When Mo5 P3 (P63/m, No. 176) is calculated with r2SCAN+rVV10, the net magnetic moment μ is 0.00 μ_B/atom. When the (102) surface plane of Ca1 Cs3 In1 Sn3 (Pnma, No. 62) is calculated with DFT (r2SCAN) (remark: may be polar), the surface formation energy is 0.24 J m⁻². When MnTi3N4 (Pm-3m) is calculated with DFT-PBEsol, the formation energy per atom is -1.52 eV atom⁻¹. We ran DFT (r2SCAN) on MnAl3Ge (R-3m) and found that its net magnetic moment μ is 0.00 μ_B/atom. When Be1 Mo2 N4 Zn1 (P3m1, No. 156) is calculated with DFT (r2SCAN), the net magnetic moment μ is 0.00 μ_B/atom. We ran r2SCAN+rVV10 on S3 Zn2 (C2221, No. 20) and found that its mass density is 3.51 g/cm3, its decomposition energy ΔEd (compound minus competing phases) is 71 meV/atom and its atomization energy per atom is 3.23 eV atom⁻¹. We ran DFT (r2SCAN) on Fe2 Ge2 Zr1 (I4/mmm, No. 139) and found that its volume is 15.4 Å3/atom. When Cl1 Cs1 O4 (Cm, No. 8) is calculated with DFT (r2SCAN), the bulk elastic modulus is 12 GPa. Measurements on Cl1 Cs1 O4 (Pnma) find a bulk modulus of 15 GPa.